Computed values

We ran TASK on missing O atom with 2 H atoms added, near the boundary of amorphous HfO2 on amorphous SiO2 (distance from interface 1 into the amorphous HfO2: 2.0 Å) (remark: one site in one model; the passivant doesn't stay bonded at the defect; the defect moves or rebonds away from this site; an unsure charge correction; the same calculation in HSE06 missed its lab check) and found that its transition level above valence band of amorphous HfO2 (+4/+2) is 1.78 eV. When interstitial O near the interface of amorphous HfO2 on amorphous Al2O3 (1.9 Å into the amorphous Al2O3 from interface 1, bonded to 1 Al + 2 Hf at charge +2, bonded to 2 Al + 1 Hf at charge -2) is calculated with HSE06 (remark: one site in one model; the defect moves or rebonds away from this site; not converged with the cell's size; its depth differs with its charge; this method missed its lab check), the transition level above valence band of amorphous HfO2 (0/-2) is 2.51 eV, the transition level below conduction band of amorphous HfO2 (0/-2) is 3.04 eV, the transition level above valence band of amorphous Al2O3 (0/-2) is 2.60 eV and the transition level below conduction band of amorphous Al2O3 (0/-2) is 2.84 eV.